Simulation summary

Compound; System; Method; Remark; Result
monoclinic P21/c phase of Hf₀.₅Zr₀.₅O₂ with 6.25 cat.% Ge and an uncompensated O-vacancy site fraction of 3.12%; fully relaxed Hf₁₅Zr₁₅Ge₂O₆₂ supercell, one special quasi-random structure; r²SCAN+rVV10; not checked against measurements; "bulk modulus (Voigt–Reuss–Hill average) 180 GPa; arithmetic mean of the Voigt and Reuss shear moduli 89 GPa"
reaction Mo(C₆H₆)* → Mo* + C₆H₆* on Si-terminated tetragonal MoSi₂(112); -; RPBE//rev-vdW-DF2; this method puts whole depositions too far uphill; energy of reaction with all species adsorbed separately 1.64 eV
Cu self-diffusion along the Σ5 (210)[001] symmetric tilt grain boundary in fcc Cu; -; r2SCAN; this method missed its lab check; "total activation energy for diffusion along [001] 0.77 eV; total activation energy for diffusion along [12̄0] 0.80 eV; minimum activation energy over directions, referenced to bulk diffusion -1.19 eV"
low-density a-SiO₂; one Xe atom, bottleneck of one cell, ring = 10 Si + 10 O, d(bottleneck center–nearest atom) = 2.04 Å in the unperturbed host, guest–host d_min = 2.93 Å for Xe···O; r²SCAN on r²SCAN+rVV10 geometries; "not checked against measurements; the glass is a bond-switching model"; "bottleneck energy of the easiest permeation path through the glass, relative to the permeant in vacuum 1.96 eV; diffusion barrier (highest point on the lowest-barrier path through the glass, relative to the lowest-energy site) 2.06 eV"
*Nb(CH₃)₃Cl → *Nb(CH₃)₃ + *Cl on NbSi₂(101̄2) (Si-terminated); -; rev-vdW-DF2; "this method missed its lab check; the barrier may be far too high, as the path may not begin at the reactant's lowest pose"; activation barrier relative to the adsorbed reactant 0.39 eV
CH₃* on Si-terminated TiSi₂(021) (C49 phase, cell with a < c < b); -; detailed balance with unit sticking on r²SCAN+rVV10//rev-vdW-DF2; the same calculation in rev-vdW-DF2 missed its lab check on binding energies; "log₁₀ of the desorption rate coefficient in s⁻¹ at 200 °C -10.7; log₁₀ of the desorption rate coefficient in s⁻¹ at 300 °C -6.0; log₁₀ of the desorption rate coefficient in s⁻¹ at 400 °C -2.7"
amorphous multicomponent oxide with In, Ga and Zn cations in a mole ratio of 1:2:1; "metal with a share of the trapped electrons at interstitial H (charge -1; with two electrons trapped on metals)"; r²SCAN ΔSCF; "not checked against measurements; a learned potential made the glass; without the cell's charged background, about 0.2 eV higher per unit of positive charge; some sites may ionize in a larger cell; some sites include a lasting rearrangement of the glass; most sites are probably less stable than at charge +1"; "ΔE_B(Zn 2p) relative to the Zn average in the defect-free film (mean of 4 sites where the atom is Zn) -0.26 eV; Zn 2p XPS binding-energy shift from the element's average in the defect-free film (lowest of 4 sites occupied by Zn) -0.60 eV; Zn 2p core-level binding energy shift relative to the Zn average in the defect-free film (maximum over 4 sites where the atom is Zn) 0.17 eV"
amorphous InGaZnO4 (cooled at 3 K/ps); "O atom (bonded to 1 In, 1 Ga and 2 Zn; 3.69 Å from the defect) at interstitial H (charge -1; as H on metal; nearest metals Zn at 1.8 Å, In at 2.0 Å, Zn at 2.1 Å, Ga at 3.1 Å and Ga at 3.4 Å)"; r2SCAN; "such values missed their lab check; a learned potential made the glass; usually not the lowest form at this charge; includes a lasting rearrangement of the glass"; "¹⁷O quadrupolar coupling constant C_Q -2.29 MHz; asymmetry parameter of the nuclear quadrupole interaction 0.80"
aqueous cleavage of the Si-N bond of Si(NH2)2F-NHSiH3 (a cluster model of silicon nitride) by HO2⁻ (keeping its O-O bond); with 3 extra explicit water molecules and 1 M etchant, via an associative route; ωB97M-V/SMD//B3LYP-D4; "this method missed its lab check; in ωB97M-V/SMD it lies below a neighboring minimum, so is no barrier from that side"; Gibbs free energy of the second transition state (H transfer) relative to the separated reactants at 25 °C 26.5 kJ/mol
a-InZnO (In:Zn = 1:3); O atom (of those within 4 Å) whose 1s level changes most at an O vacancy (charge +2); HSE06 ΔSCF on r²SCAN geometries; "not checked against measurements; a learned potential made the glass; some sites include a lasting rearrangement of the glass"; intersite spread in the chemical shift of the O 1s photoelectron binding energy (1σ, 16 sites) 0.41 eV
amorphous In-Ga-Zn oxide (In:Ga:Zn = 3:1:1); "O atom (neighbours Zn at 2.02 Å (which has 4 O), In at 2.10 Å (5 O), In at 2.32 Å (6 O), In at 2.57 Å (7 O); 2.91 Å from the defect) at an O vacancy (charge +1; the missing O was bonded to 2 In and 1 Ga; nearest metals Ga at 1.9 Å, In at 2.2 Å, In at 2.6 Å, In at 3.5 Å and In at 3.7 Å)"; HSE06 on r²SCAN geometries; "a learned potential made the glass; it may ionize in a larger cell; this form is never the stable one in HSE06"; "s-orbital spin population in the atom's PAW sphere 0.007 electrons; p component of the local spin magnetization in the PAW sphere 0.031 electrons"
the gas-phase dissociative ionization e⁻ + Si(GeH3)F3 → Si(GeH3)F2⁺ + F + 2 e⁻; -; ωB97M-V//ωB97X-D3(BJ); not checked against measurements; thermodynamic threshold energy at 0 K 14.11 eV
FSG dielectric (SiOF) with [F] = 7 at.% (Si₃₆F₈O₆₈); reaction Si-O + H2O → Si-OH + H-O of one molecule with one Si-O bond, single reaction site chosen for low E_TS and low E_product, 1.63 Å bond, first shell of attacked Si: 4 O, of leaving O: 2 Si, θ(Si–O–Si) = 123°; PBE0-D3(BJ) on r²SCAN+rVV10 geometries; "barely checked against measurements; the glass is a bond-switching model; probably about 0.2 eV too low, to judge by coupled cluster on molecules"; "energy of the transition state with respect to the separated reactants (free molecule and glass) 0.55 eV; activation energy relative to the molecule's lowest-energy state next to the bond 0.87 eV"
nitrogen incorporated in place of oxygen in an amorphous In-Ga-O network (In-to-Ga ratio of 3 to 1); 3-fold O site, pre-defect distances 1.81/1.99 Å to Ga and 2.10 Å to In; HISS; "a learned potential made the glass; not checked against measurements, and a related check on crystals missed; a single hole may be bound too weakly; one site in one model; includes a lasting rearrangement of the glass"; "E_CBM - E(0/-) 1.07 eV; E(0/-) - E_VBM 2.14 eV"
dissociation of adsorbed COH into adsorbed CO and H on Mo(321); -; optB88-vdW//rev-vdW-DF2; the same calculation in rev-vdW-DF2 missed its lab check; activation barrier relative to the adsorbed reactant 0.50 eV
the aqueous cleavage of the Si-N bond of Si(NH2)2(OH)-NHSiH3 (a cluster model of silicon nitride) by water (helped by F⁻); 3 further explicit waters, etchant at 1 mol/L, associative path; ωB97M-V/C-PCM//B3LYP-D4; this method missed its lab check; "ΔG of the reactant complex vs. separated reactants (25 °C) 20.4 kJ/mol; Gibbs free energy change at 25 °C from the separated reactants to transition state 1 (Si-O bond-forming step) 80.3 kJ/mol; ΔG(INT1, adduct) at 25 °C relative to separated reactants 64.9 kJ/mol; free energy of the second transition state (2 hydrogen transfers) with respect to the isolated reactants at 25 °C 64.8 kJ/mol; ΔG(separated reactants → adduct Int2) at 25 °C 10.0 kJ/mol; G(INT3, adduct) − G(separated reactants) at 25 °C 62.3 kJ/mol"
the gas-phase reaction ZnCl(OtBu) → ZnCl + OtBu; -; a collision-limit estimate on CCSD(T)//PBE0-D3(BJ); not checked against measurements; "upper bound on log10(k∞/s⁻¹) at 200 °C -23.4; upper bound on log10(k∞/s⁻¹) at 300 °C -16.1; upper bound on log10(k∞/s⁻¹) at 400 °C -10.9"
bare CoSi2(111), ending in a Si-Co-Si trilayer; "C atom (bonded to 3 H and C; one of 4 alike) of intact adsorbed Si(OEt)4, coverage 0.91 per nm²"; PBEsol ΔSCF on r²SCAN+rVV10 geometries; "not checked against measurements; the hole is probably overscreened in this small cell"; core-level C 1s binding-energy shift (relative to C bonded to 3 H and C in gaseous Si(OEt)4, after adding the adsorbate-free surface's work function) -0.13 eV
reaction in which H₂O₂ oxidizes the Ge–Si bond of Ge(OSiH₃)(SiH₃)₂-SiH₃, a molecular model of SiGe underneath its native oxide, in water; +3 explicit H₂O, c(etchant) = 1 mol/L, stepwise oxidation, alternative to the most favorable path found; r²SCAN-D4/SMD//B3LYP-D4; "this method missed its lab check; ωB97M-V's barriers for Ge and SiGe are far above those from measured etch rates"; Gibbs free energy of activation ΔG‡ at 25 °C for the greatest climb from the reactants or any previously reached minimum 79.5 kJ/mol
the gas-phase ligand exchange IrH(CO)4 + AlCl3 → IrCl(CO)4 + AlHCl2; -; collision-limit rate theory on PBE0-D3(BJ)//ωB97X-D3(BJ); "not checked against measurements; no saddle was found, and the real rate may be far lower; one step's saddle wasn't found in DFT"; "log10 k_∞ at 100 °C (upper limit, k_∞ in cm³ molecule⁻¹ s⁻¹) -30.5; log10 k_∞ at 200 °C (upper limit, k_∞ in cm³ molecule⁻¹ s⁻¹) -26.0; log10 k_∞ at 300 °C (upper limit, k_∞ in cm³ molecule⁻¹ s⁻¹) -23.0; log10 k_∞ at 400 °C (upper limit, k_∞ in cm³ molecule⁻¹ s⁻¹) -20.9"
2-atom gold cluster adsorbed on θ-TaN(0001) whose next N sites are all filled by NH; prior to any reaction with the substrate; r²SCAN+rVV10; "this method missed its lab check; the slab's magnetism may be an artefact; an idealized termination"; energy of the heaped or upright form less the flat-lying form -0.36 eV
a-Si₃N₄ slab terminated by NH₂ (4.3 nm⁻²) and NH (4.3 nm⁻²); "reaction [C3H4F3S]* + MoCl5 → Cl* + [C3H4F3S]MoCl4 at a full inhibitor layer of CF3C2H4SH (bound by CF3C2H4SH + NH2* → C3H4SF3* + NH3; 3.4 per nm²), 1.16 nm² periodic slab model"; optB88-vdW//r²SCAN+rVV10; "not checked against measurements; its edge-sharing tetrahedra may be unusually reactive; one patch of a glass that a learned potential made; the slab has a lower form"; energy of the adsorbed products relative to the separated reactants -1.25 eV
borosilicate glass with a 4:15 molar ratio of boron to silicon (model composition Si₃₀B₈O₇₂); reaction Si-O + HF → Si-F + H-O of one molecule with one Si-O bond, product of attack on Si with 4 O ligands, at one bond of length 1.62 Å selected for a low TS, leaving O attached to 2 Si at 130° relative to the bond; r²SCAN+rVV10; "the glass is a bond-switching model; the attacked bond doesn't fully break"; "net atomic charge on the attacked Si (Bader) 3.28 e; Bader charge on the leaving O atom -1.55 e; partial charge (Bader) on the molecule's F -0.87 e; QTAIM charge of the transferred H atom 0.69 e"
gas-phase reaction cyclo[C(CH(CH3)2)CH2CH2C(CH3)CHCH] → cyclo[C(CH(CH3)2)CHCH2C(CH2)CHCH] + H2; -; optB88-vdW//PBE0-D3(BJ); not checked against measurements; reaction enthalpy at 298 K 98.3 kJ/mol